Calculated properties

Fe₂CoMn₃ (space group P2/m, No. 10) by HSE (remark: not the ground state; doubtful) => calculated bandgap energy 0.00 eV
CsUF₆ (space group R-3, No. 148) by SOGGA => G_Hill 6.21 GPa, aggregate Young's modulus Y (VRH) 15.62 GPa, c11 26.14 GPa, c12 6.83 GPa, c13 2.20 GPa, c33 22.97 GPa
H₈P₂ClF (space group F-43m, No. 216) by HSE => average volume per atom 11.3 A^3/atom
Sn4SeS5Te2 (space group P1) by HSE06+D3(BJ) => calculated minimum direct band gap 0.543 eV
Zr₄NiPt₃Ge₄ (space group Pm, No. 6), under uniaxial strain of +3% in the [010] direction by DFT-LDA => density of states within about 0.4 eV of the Fermi energy 0.387 states/eV per atom
Sr2Ca2Cr3O10 (space group I4/mmm) by PBE+U => net magnetic moment μ 0.35 μ_B/atom
Sc₂GaF₉ (space group P-3m1, No. 164), under uniaxial strain of -3.6% in the [0001] direction by BEEF-vdW (remark: doubtful) => electron effective mass m* 4.31 m₀
TiAgCu₂ (space group Pmm2, No. 25) by SevenNet-0 (machine-learned potential) => bulk elastic modulus 116 GPa